DFT results

r2SCAN + T-matrix and Boltzmann transport run on 4H-CSi, Au at the C position, 4H, hex. C site, net charge +1, 1E+20 defects/cc, excl. free-carrier scattering, orientation avg. (remark: this method missed its lab check on dopants that give free carriers; the defect's scattering is probably a little low) finished: lattice thermal conductivity at 200 K = 91.0 W/(m K), lattice thermal conductivity at 400 K = 69.8 W/(m K), lattice thermal conductivity at 600 K = 57.0 W/(m K)